Calculated properties

| formula | system | functional | remark | ⁶⁷Zn quadrupolar coupling constant C_Q [MHz] |
|---|---|---|---|---|
| InGaZnO4 (amorphous, quench rate = 3 K/ps) | Zn atom (bonded to 4 O at 1.89 to 2.09 Å), pristine structure from quench run 2 | LAK on r2SCAN geometries | such values missed their lab check; a learned potential made the glass | 21.6 |